Computed values

formula  space group  theory  remark  result
orthorhombic Ba2FeO3  Immm  DFT (LDA)  -  net magnetic moment 0.49 μB per atom
monoclinic ScBiO4  P2/c  DFT (PBEsol)  -  elastic Debye temperature 431.1 K
cubic BaSrMgMoO6  F-43m  AM05  -  theoretical smallest direct gap 2.202 eV
hexagonal BaHOCl  P6_3mc  AFQMC  -  cohesive energy 4.425 eV/atom
hexagonal AgCuSn  P-6m2  DFT (LDA)  -  theoretical band gap 0.00 eV
trigonal SrLaAu2Ga2  P-3m1  hybrid DFT (HSE06)  -  density of states within about 0.2 eV of the Fermi level 0.577 states/eV per atom
orthorhombic Li3ClI2  Imm2  r2SCAN+D3(BJ)  -  mean electron effective mass 0.41 electron masses
tetragonal Ag2Cu2InSn  I4mm  DFT (LDA)  doubtful: it includes the strain energy of another functional's geometry  formation energy 0.05 eV per atom
Ba3Lu4O9  R3  DFT (PBEsol)  -  formation energy -3.27 eV per atom
tetragonal SrCo2In2  I4/mmm  DFT (PBEsol)  -  lowest optical phonon at the zone centre (negative if imaginary) 29.03 cm⁻¹
W2Mo4RuRh  Pmmm  DFT (r2SCAN)  -  density of states within about 0.2 eV of the Fermi level 1.044 states/eV per atom
CsSrIrH6  F-43m  DFT (PBEsol)  -  bulk modulus 33 GPa